bismuth gallium sulfide BiGa2S4 (space group P4/nnc), hole carriers | HSE06 + SOC | Seebeck coefficient at 300 K and a carrier concentration of 1e+18 cm⁻³: 645 μV K⁻¹ | Seebeck coefficient at 300 K and a carrier concentration of 1e+19 cm⁻³: 447 μV K⁻¹ | Seebeck coefficient at 300 K and a carrier concentration of 1e+20 cm⁻³: 253 μV K⁻¹ | Seebeck coefficient at 300 K and a carrier concentration of 1e+21 cm⁻³: 90 μV K⁻¹
Sr3(BO3)P (space group P63/mmc), n-type carriers | HSE06 + SOC | Seebeck coefficient at 300 K and a carrier concentration of 1e+18 cm⁻³: -350 μV K⁻¹ | Seebeck coefficient at 300 K and a carrier concentration of 1e+19 cm⁻³: -167 μV K⁻¹ | Seebeck coefficient at 300 K and a carrier concentration of 1e+20 cm⁻³: -57 μV K⁻¹ | Seebeck coefficient at 300 K and a carrier concentration of 1e+21 cm⁻³: -59 μV K⁻¹
C8H6Br2HgN4 (space group P21/c), n-type carriers | HSE06 + SOC | Seebeck coefficient at 300 K and a carrier concentration of 1e+18 cm⁻³: -666 μV K⁻¹ | Seebeck coefficient at 300 K and a carrier concentration of 1e+19 cm⁻³: -467 μV K⁻¹ | Seebeck coefficient at 300 K and a carrier concentration of 1e+20 cm⁻³: -269 μV K⁻¹ | Seebeck coefficient at 300 K and a carrier concentration of 1e+21 cm⁻³: -69 μV K⁻¹
CuGe2P3 (space group Cc), electrons | r²SCAN + SOC (remark: The undoped crystal's own electrons and holes change the coefficient by 10 μV/K or more up to 10¹⁸ per cm³ at 300 K, up to 10¹⁹ at 600 K and up to 10²⁰ at 900 K, and the second set's often at heavier doping and lower temperature too. Those values hang on the gap, and on giving electrons and holes the same relaxation time. r2SCAN usually makes a gap too narrow. HSE06 gives these bands a gap of 0.64 eV) | Seebeck coefficient at 300 K and a carrier concentration of 1e+18 cm⁻³: -318 μV K⁻¹ | Seebeck coefficient at 300 K and a carrier concentration of 1e+19 cm⁻³: -166 μV K⁻¹ | Seebeck coefficient at 300 K and a carrier concentration of 1e+20 cm⁻³: -59 μV K⁻¹ | Seebeck coefficient at 300 K and a carrier concentration of 1e+21 cm⁻³: -41 μV K⁻¹